amorphous InGaZnO4 (a-InGaZnO4), O atom (bonded to 2 In and 1 Zn; 2.96 Å from the defect) at an O vacancy holding two H (charge 0; as two H on metals; the missing O was bonded to 2 In, 1 Ga and 1 Zn; nearest metals In at 2.1 Å, Zn at 2.2 Å, Ga at 2.3 Å, In at 2.6 Å and Zn at 3.0 Å) by DFT (r2SCAN) (remark: not checked against measurements; a learned potential made the glass; with the core hole its sign may differ) => O 1s XPS binding energy shift (initial-state approximation) referenced to the mean of all O sites in the defect-free film -0.58 eV, initial-state oxygen 1s core-electron binding energy minus that of the same atom without the defect 0.06 eV
amorphous 5:1:6 indium-gallium-zinc oxide, O atom (bonded to 2 In and 1 Zn; 3.41 Å from the defect) at interstitial H (charge -1; as a hydroxyl; nearest metals Zn at 2.3 Å, Zn at 2.4 Å, In at 2.7 Å, In at 2.7 Å and In at 3.1 Å) by DFT (r2SCAN) (remark: not checked against measurements; a learned potential made the glass; metals trap two of the electrons, and in HSE06 such forms are almost never as stable as charge +1; includes a lasting rearrangement of the glass; without the cell's charged background, about 0.2 eV higher per unit of positive charge; with the core hole its sign may differ) => O 1s XPS binding energy shift (initial-state approximation) referenced to the mean of all O sites in the defect-free film -0.10 eV, initial-state oxygen 1s core-electron binding energy minus that of the same atom without the defect 0.11 eV
amorphous 4:2:3 indium-gallium-zinc oxide, O atom (bonded to 2 In and 1 Zn; to 2 In and 2 Zn without the defect; 3.93 Å from the defect) at interstitial H (charge -1; as a hydroxyl; nearest metals Zn at 2.3 Å, Zn at 2.3 Å, Zn at 2.5 Å, In at 2.7 Å and In at 3.1 Å) by DFT (r2SCAN) (remark: not checked against measurements; a learned potential made the glass; it may ionize in a larger cell; metals trap two of the electrons, and in HSE06 such forms are almost never as stable as charge +1; without the cell's charged background, about 0.2 eV higher per unit of positive charge; with the core hole its sign may differ) => O 1s XPS binding energy shift (initial-state approximation) referenced to the mean of all O sites in the defect-free film 0.05 eV, initial-state oxygen 1s core-electron binding energy minus that of the same atom without the defect -0.21 eV